1. LuYLi₆As₄ (space group C2/m), +3% isotropic strain within the (100) plane: DFT-r2SCAN (remark: without LO-TO splitting) highest zone-center phonon frequency 433 cm⁻¹
2. CdTlIr₄Sr₄Si₂ (space group I4mm): DFT-r2SCAN (remark: without LO-TO splitting) highest zone-center phonon frequency 383 cm⁻¹
3. Au₄Fr₄Se₃S (space group Imm2), at a pressure of 1.5 GPa: DFT-PBEsol (remark: without LO-TO splitting) highest zone-center phonon frequency 335 cm⁻¹
4. Sn₂Ru₃Si (space group Cmmm): SevenNet-l3i5 (machine-learned potential) (remark: doubtful: it relaxed to a cell whose proportions differ from the given one's by over 8%; without LO-TO splitting) highest zone-center phonon frequency 341 cm⁻¹
5. Pb₅Si₂C (space group Cmm2): DFT-HSE06 (remark: without LO-TO splitting) highest zone-center phonon frequency 951 cm⁻¹
6. NaAuBaTeSe (space group P2), -2.4% uniaxial strain along [010]: DFT-PBEsol (remark: without LO-TO splitting) highest zone-center phonon frequency 226 cm⁻¹
7. Ga₂MoTi₃ (space group P4/mmm): PET-MAD-S 1.6 (machine-learned potential) (remark: without LO-TO splitting) highest zone-center phonon frequency 281 cm⁻¹
8. ordered In₀.₅Al₀.₅N (space group R3m), +0.8% isotropic strain within the (101̄0) plane: DFT-PBEsol (remark: without LO-TO splitting) highest zone-center phonon frequency 703 cm⁻¹
9. PtAg (space group P-6m2): DFT-r2SCAN (remark: without LO-TO splitting) highest zone-center phonon frequency 177 cm⁻¹
10. AuCsO (space group Cmcm): DFT-PBEsol (remark: without LO-TO splitting) highest zone-center phonon frequency 526 cm⁻¹
11. γ-TiCu (space group P4/nmm), +2.4% biaxial strain in the (100) plane: GAM (remark: without LO-TO splitting) highest zone-center phonon frequency 302 cm⁻¹
12. ordered Ta₀.₂₅Nb₀.₇₅B (space group Cm): DFT-PBEsol (remark: without LO-TO splitting) highest zone-center phonon frequency 637 cm⁻¹
13. Al₃NiRu₂ (space group P3̄m1), +4.5% isotropic strain within the (0001) plane: DFT (LDA) (remark: without LO-TO splitting) highest zone-center phonon frequency 391 cm⁻¹
14. GeSiC (space group Imm2), under uniaxial strain of +1.5% in the [100] direction: GFN1-xTB (tight binding) (remark: without LO-TO splitting) highest zone-center phonon frequency 555 cm⁻¹
15. AgSn2 (space group R-3m): MACE-MPA-0 (machine-learned potential) (remark: doubtful: it relaxed to a cell whose proportions differ from the given one's by over 8%; without LO-TO splitting) highest zone-center phonon frequency 104 cm⁻¹
16. Ag₃Cs₃P₂ (space group R3̄m): PBEsol+D3 (remark: without LO-TO splitting) highest zone-center phonon frequency 323 cm⁻¹